DFT results

[DFT (r2SCAN)] Sr7Au3 intermetallic (space group P6_3mc, hexagonal): mean energy of a set of vacancies = 0.84 eV
[hybrid DFT (HSE06)] calcium yttrium telluride CaY2Te4 (space group P2/m, monoclinic): theoretical least direct gap = 1.29 eV, theoretical band gap with spin-orbit coupling = 0.98 eV